- clean (0001) facet of Ru, tricarbonyl(1,3-cyclohexadiene)ruthenium adsorbed on a full inhibitor layer of 3-hexyne (bound by hexyne → C6H9* + ½ H2; 3.2 per nm²), less one molecule per cell,, A = 1.57 nm² per cell: rev-vdW-DF2//r²SCAN+rVV10 (remark: not checked against measurements; it binds more strongly between the inhibitors) molecular adsorption energy (negative if bound) -0.49 eV
- bare TiN(100), bis(ethylcyclopentadienyl)ruthenium adsorbed on a full inhibitor layer of pyridine (bound by pyridine → C5H4N* + ½ H2; 4.5 per nm²), 1.78 nm² cell: optB88-vdW//r²SCAN+rVV10 (remark: not checked against measurements) molecular adsorption energy (negative if bound) -0.85 eV